NaCl<sub>3</sub> (R-3m, No. 166), +0.5% uniaxial strain along [1-100] by GGA-PBEsol (remark: doubtful) -> lattice parameter along the a axis 4.378 angstrom
ordered Mg<sub>0.5</sub>Zn<sub>0.5</sub>O (C2/m, No. 12), +3% biaxial strain in the (001) plane by r²SCAN -> lattice parameter along the a axis 20.24 angstrom, cell length b 3.088 angstrom, lattice parameter c 5.090 angstrom, density ρ 5.097 g/cm^3, mean nearest-neighbour distance 2.104 angstrom, minimum first-shell distance around Zn 2.109 angstrom